Computed values

| formula | symmetry | case | method | remark | result |
|---|---|---|---|---|---|
| amorphous indium gallium oxide with an atomic In:Ga ratio of 3:1 | - | O atom (bonded to 3 Ga at 1.89 to 2.04 Å), defect-free, quenched sample 1 | LAK on r²SCAN geometries | such values missed their lab check; a learned potential made the glass | ¹⁷O QCC (C_Q) 3.04 MHz |
| amorphous indium zinc oxide with an atomic In:Zn ratio of 1:3 | - | In atom (bonded to 5 O at 2.07 to 2.18 Å), defect-free, quenched sample 4 | HSE06 on r²SCAN geometries | such values missed their lab check, which had only other elements; a learned potential made the glass | ¹¹⁵In NQCC (C_Q) 300 MHz |
| tetragonal PTO | P4mm, No. 99 | Ge substituting for Pb | r²SCAN | - | Q_Bader(Ge), q = +2 2.35 e; Q_Bader(Ge), q = +1 1.86 e; Q_Bader(Ge), q = 0 1.37 e |
| Ni adatom on Ni/Si-terminated fluorite NiSi2(110) | - | ideal cut | GGA-PBEsol | the same calculation in r2SCAN missed its lab check on pure metals' adatoms; a lower path may exist; this ideal face wouldn't be stable in equilibrium | Em⊥, migration barrier perpendicular to the [-110] direction 1.62 eV |
| a-In2O3 | - | O atom (bonded to 4 In; 3.23 Å from the defect) at an O vacancy (charge +2; the missing O was bonded to 3 In; nearest metals In at 2.5 Å, In at 2.9 Å, In at 3.2 Å, In at 3.6 Å and In at 3.8 Å) | r²SCAN | not checked against measurements; a learned potential made the glass; includes a lasting rearrangement of the glass; without the cell's charged background, about 0.2 eV higher per unit of positive charge; with the core hole its sign may differ | O 1s binding energy shift in the initial-state approximation, relative to the O mean in the pristine film 0.56 eV; initial-state ΔBE(O 1s) vs. the same atom without the defect -0.02 eV |
| 180° ferroelectric domain wall parallel to (010) in the polar orthorhombic (Pca2_1) phase of HfO2 | - | with the tetragonal pattern reversed and the polar layers shifted by half a cell, at -1% biaxial strain across the polar axis | r²SCAN | not checked against measurements | polarization step across the wall, oxygen staying in its cation tetrahedron 110.9 μC cm⁻² |
| adsorbed N(CH3)2 on the Si-terminated (111) surface of C54-phase TiSi2 at a preadsorbed Si coverage of 17.6 atoms nm⁻² | - | 1.36 nm² cell | rev-vdW-DF2 | the surface itself rearranges; the layer rearranges into a lower form than its reference; the layer has a lower arrangement that the search missed; the search may have missed a lower arrangement of the layer | shortest N-Si distance (adsorbate N, surface Si) 1.73 Å; length of the longest C-H bond within the adsorbed species 1.11 Å; adsorbate C–N bond length 1.46 Å |
| gas-phase reaction In(NMe2)3 + H2O → In(NMe2)2(OH) + HNMe2 | - | - | r²SCAN-D4//PBE0-D3(BJ) | not checked against measurements | ΔH_298K for the reaction -30.3 kJ/mol |
| a-InGaZnO (In:Ga:Zn = 3:2:1) | - | O atom (neighbours Ga at 1.87 Å (which has 5 O), Ga at 2.00 Å (5 O), In at 2.25 Å (6 O); 2.87 Å from the defect) at an O vacancy holding one H (charge 0; as H on metal; the missing O was bonded to 1 In, 1 Ga and 1 Zn; nearest metals Ga at 1.9 Å, In at 2.0 Å, Zn at 2.3 Å, In at 2.8 Å and Ga at 3.0 Å) | HSE06 on r²SCAN geometries | not checked against measurements; a learned potential made the glass; it may ionize in a larger cell; this form is never the stable one in HSE06 | ¹⁷O isotropic hyperfine coupling constant -41.4 MHz; ¹⁷O hyperfine coupling Axx (smallest-magnitude principal value) -34.8 MHz; ¹⁷O hyperfine tensor eigenvalue of second-largest magnitude -34.9 MHz; ¹⁷O hyperfine principal value (largest in magnitude) -54.5 MHz |
| a-Si3N4 with 4.3 NH2/nm² and 4.3 NH/nm² | - | reaction Mo(CO)6 → MoC6O6(NH2)* (in which the surface's Si-N bond parts, with what it took from the surface in brackets) at a full inhibitor layer of methanesulfonic acid (bound by MeSO3H + NH2* → CH3SO3* + NH3; 3.4 per nm²), less one molecule per cell,, 1.16 nm² cell, gas at 10 Pa | transition-state theory on HSE06-D3(BJ)//r²SCAN+rVV10 | not checked against measurements; its edge-sharing tetrahedra may be unusually reactive; one patch of a glass that a learned potential made; the slab has a lower form; with estimated vibrations | log10[k(250 °C)/s⁻¹] for the adsorbed precursor state reacting -7.5 |
| hexagonal niobium diboride | - | - | PBEsol + Boltzmann transport | the same calculation in r2SCAN missed its lab check | electron mean free path λ along a at 295 K, from the ρλ product and the phonon-limited resistivity 7.25 nm; phonon-limited electron mean free path at 295 K along the c axis, calculated as ρλ divided by the phonon-limited resistivity 7.10 nm; electron mean free path along [100], weighted by contribution to the current, at 295 K 7.92 nm; c-axis electron mean free path at 295 K (current-weighted average) 7.80 nm |
| wurtzite ZnO with 8.33% of the anions replaced by Se | - | stress-free, Zn48O44Se4 cell | HSE06 | this method missed its lab check | calculated VBM–CBM gap (counting any defect levels) 2.24 eV |
| gas-phase reaction Si(CH3)2(N(CH3)2)2 + Si(NH2)4 → Si(CH3)2(N(CH3)2)(NHSi(NH2)3) + HN(CH3)2 | - | second reactant: a molecular model of an amino group; surface modeled: silicon nitride | transition-state theory with Eckart tunneling on PBE0-D3(BJ)//ωB97X-D3(BJ) | not checked against measurements | log10 of the bimolecular rate constant in cm³/(molecule·s) at 100 °C (high-pressure limit) -34.7; log10 of the bimolecular rate constant in cm³/(molecule·s) at 200 °C (high-pressure limit) -30.8; log10 of the bimolecular rate constant in cm³/(molecule·s) at 300 °C (high-pressure limit) -28.3; log10 of the bimolecular rate constant in cm³/(molecule·s) at 400 °C (high-pressure limit) -26.5 |
| amorphous In-Ga-Zn oxide (In:Ga:Zn = 2:1:1) | - | O atom (bonded to 2 In and 1 Ga; 3.79 Å from the defect) at an O vacancy holding one H (charge +1; as H on metal; the missing O was bonded to 4 In; nearest metals In at 2.0 Å, In at 2.3 Å, In at 2.5 Å, In at 2.7 Å and In at 3.6 Å) | HSE06 on r²SCAN geometries | such values missed their lab check; a learned potential made the glass | ¹⁷O QCC (C_Q) 3.85 MHz |
| clean Si(111)-2×2 with adatoms | - | band of the symmetric Si-H stretch of SiH3 bonded to Si (one mode per cell) at the reacting site after the step SiH4(g) → SiH3* + H* (at an adatom and the nearest rest atom (bare Si and bare Si)), 1.5 nm² cell | GGA-PBEsol | not checked against measurements; the product may have lower forms | infrared band strength per cell for out-of-plane polarisation 16 km/mol |
| gas-phase conversion of SiCl(CH3)3 to SiI(CH3)3 via protonolysis by HI with release of HCl | - | - | ωB97M-V//ωB97X-D3(BJ) | - | 298 K reaction enthalpy 17.7 kJ/mol; Gibbs free energy change for the reaction at 100 °C and 1 bar 18.2 kJ/mol; Gibbs free energy change for the reaction at 200 °C and 1 bar 18.3 kJ/mol; Gibbs free energy change for the reaction at 300 °C and 1 bar 18.4 kJ/mol; Gibbs free energy change for the reaction at 400 °C and 1 bar 18.6 kJ/mol |
| substitutional Ta at the Ti site 1.3 Å below the Al-terminated γ-TiAl(110) surface | - | indices of the four-atom cell | rev-vdW-DF2 | this method missed its lab check on pure metals | E_f(Ta_Ti) with respect to solid Ta and Ti 0.41 eV; energy change on moving the impurity to this site from an equivalent site 4.2 Å below the surface 0.09 eV |
| gaseous MoCp(allyl)(CO)⁺ | - | doublet, cation of: (allyl)(carbonyl)(cyclopentadienyl)molybdenum | ωB97X-D3(BJ) | - | Mo Hirshfeld charge 0.54 e; Cp ligand charge (Hirshfeld) 0.25 e; sum of Hirshfeld atomic charges over the allyl ligand 0.13 e; net Hirshfeld charge on coordinated CO 0.08 e; Hirshfeld spin population on the Mo atom 0.88; Hirshfeld spin population ρs(Cp) 0.07 |
| the reaction CH2OH* → HCHO* + H* on Al/Rh-terminated RhAl(110) | - | - | optB88-vdW//rev-vdW-DF2 | the same calculation in rev-vdW-DF2 missed its lab check | activation energy from the adsorbed reactant 0.52 eV |
| wurtzite Al0.83Sc0.17N with 12.5% Y on the cation sublattice | - | stress-free, one quasi-random Al34Sc8Y6N48 cell | r²SCAN+rVV10 | - | mean Z* of Al normal to the c axis 2.61 e; average cc component of the Born effective charge tensor of Al 2.74 e; mean Z* of Y normal to the c axis 3.11 e; average cc component of the Born effective charge tensor of Y 3.38 e; mean Z* of Sc normal to the c axis 3.04 e; average cc component of the Born effective charge tensor of Sc 3.29 e |
| wurtzite CoO(0001) with 5.7 bridging OH per nm² (a model of native cobalt oxide) | - | reaction [C5H7O2]* + Ru(tmm)(CO)3 → [C5H7O2]Ru(tmm)(CO)2* + CO (Ru(tmm)(CO)3 = tricarbonyl(trimethylenemethane)ruthenium) at a full inhibitor layer of acetylacetone (enol) (bound by Hacac + OH* → C5H7O2* + H2O; 2.8 per nm²), less one molecule per cell,, 1.40 nm² cell, gas at 10 Pa | transition-state theory on r²SCAN+rVV10 | not checked against measurements; a higher saddle may lie on the way; with estimated vibrations | log10 of the prefactor of the reaction from the adsorbed state in s⁻¹ at 250 °C 12.6; log10[k(250 °C)/s⁻¹] for the adsorbed precursor state reacting -13.7 |
| zinc-blende Si0.5Ge0.5 | - | Sb–H complex (Sb_Si–H_i), an ordered alloy, net spin 0 μB at charge +2 and 1 μB at charge +1, in a metastable form at charge +1 | HSE06 + one-dimensional multiphonon theory | one charge is never the lowest (negative U); the pair isn't bound at some charges; from an extrapolated curve; other routes probably dominate; such values missed their lab check badly, and real capture can be far faster | σn (direct multiphonon, 300 K, q = +2) 2e-20 cm²; σn (direct multiphonon, 150 K, q = +2) 6.2e-23 cm²; σn (direct multiphonon, 450 K, q = +2) 8.7e-19 cm²; electron trapping coefficient at 300 K via direct multiphonon emission, trap charge state +2 prior to capture 4e-13 cm³/s; activation energy of the electron capture cross-section near 300 K, charge state +2 0.24 eV |
| low-cristobalite SiO2(101) (NH2 coverage: 4.9 nm⁻²) | - | loss peak (mostly the antisymmetric N-H stretch of weakly hydrogen-bonded NH2 bonded to Si; the lower in wavenumber of 2 such) in the infrared difference spectrum (after less before, reacting groups only, field normal to the surface, 20 cm-1 line width) of the step N-H* + HfCl4 → N-HfCl3* + HCl, 1.6 nm² cell | r²SCAN+rVV10 | not checked against measurements; one of several forms of this termination; the product may have lower forms | lost infrared intensity, normalised to one cell and quoted for a single line of matching height 7.7 km/mol |
| amorphous InGaZnO4 | - | O atom (neighbours Zn at 1.89 Å (which has 4 O), Zn at 1.90 Å (4 O), In at 2.08 Å (5 O); 3.85 Å from the defect) at an O vacancy holding one H (charge -1; as H on metal; the missing O was bonded to 3 In and 1 Ga; nearest metals Ga at 2.0 Å, Ga at 2.2 Å, In at 2.3 Å, In at 2.3 Å and In at 2.9 Å) | HSE06 ΔSCF on r²SCAN geometries | not checked against measurements; a learned potential made the glass; metals trap two of the electrons, and in HSE06 such forms are almost never as stable as charge +1; includes a lasting rearrangement of the glass; without the cell's charged background, about 0.2 eV higher per unit of positive charge | oxygen 1s core-level binding energy minus its mean value in the film without defects -0.40 eV |
| clean (10-10) face of GaN | - | reaction Si (adatom) + Ga (top layer) → Si (top layer) + Ga (adatom) (an adatom's exchange into the top layer), 1.32 nm² cell | transition-state theory on rev-vdW-DF2//r²SCAN+rVV10 | not checked against measurements | log10 of the rate constant in s⁻¹ at 700 °C 7.5; log10 of the rate constant in s⁻¹ at 900 °C 8.2; log10 of the rate constant in s⁻¹ at 1100 °C 8.7 |
| gas-phase ion-pair formation e⁻ + SbH2Ph → SbH2⁻ + Ph⁺ + e⁻ | - | - | CCSD(T)//ωB97X-D3(BJ) | not checked against measurements | thermochemical threshold Eth(0 K) 9.72 eV |
| disilicon dinitride oxide | Cmc21, No. 36 | vacancy–H complex (V_N–H_i), charge -1, spin 1/2, about C1 symmetry, nucleus: O with 2 Si at 1.62 to 1.66 Å, 1.66 Å from the atom with the most spin | PBEsol on HSE06 geometries | this charge is never the stable one | a_iso(¹⁷O) -9.63 MHz; anisotropic part b of the ¹⁷O hyperfine interaction (A∥ = a_iso + 2b) -2.96 MHz; ¹⁷O quadrupole coupling constant -4.13 MHz; Voronoi spin population of the atom 0.021 electrons |
| gas-phase dissociation Si(allyl)Me3 → SiMe3 + allyl | - | - | PBE0-D3(BJ)//ωB97X-D3(BJ) | not checked against measurements | BDE(0 K) 3.08 eV |
| rock-salt hafnium monocarbide | Fm-3m, No. 225 | r2SCAN structure | LAK + Boltzmann transport with a constant mean free path | the same calculation in r2SCAN missed its lab check; the mean Hall coefficient's sign depends on the scattering that is assumed | 295 K ordinary Hall coeff. (low field, − for electrons, + for holes) -4.59 ×10⁻¹⁰ m³/C |
| reaction IrO(Cp)* → Ir(Cp)* + O* on Ir(111) | - | - | RPBE//rev-vdW-DF2 | the barrier may be far too high, as the path may not begin at the reactant's lowest pose | activation energy from the adsorbed reactant 0.16 eV |
| the gas-phase reaction Pt(MeCp)Me3 + NH3 → PtMe3(NH2) + MeCpH | - | - | PBE0-D3(BJ) | not checked against measurements; the saddle lies below the separated products; the barrier from the reactants' complex may be much higher | single-step enthalpy barrier at 298 K from separated reactants 107.5 kJ/mol; ΔS‡ (298 K, 1 bar), one step, relative to separated reactants -164 J/(mol K) |
| bare Ru(0001) | - | reaction BuPO3H2 → C4H10O3P* + H* (by C-H scission; BuPO3H2 = butylphosphonic acid), 1.01 nm² cell | RPBE//r²SCAN+rVV10 | r2SCAN+rVV10 missed its lab check on barriers; crowded by its periodic images | activation barrier relative to the adsorbed state 1.14 eV; TS energy relative to separated reactants 1.19 eV |